DFT results

We ran r2SCAN meta-GGA on Cu3Li4RbF12 (space group Im-3) and found that its computed VBM-to-CBM gap of the insulating spin channel is 2.23 eV. We ran r²SCAN+U+rVV10 on Cs2KNiBr6 (space group P-3m1) and found that its computed VBM-to-CBM gap of the insulating spin channel is 2.42 eV. When Ti2KSe4 (space group P2/m) is calculated with r²SCAN+rVV10, the computed VBM-to-CBM gap of the insulating spin channel is 0.45 eV. We ran r²SCAN+U on Ni4Ag3CaO12 (space group Im-3) and found that its computed VBM-to-CBM gap of the insulating spin channel is 1.39 eV.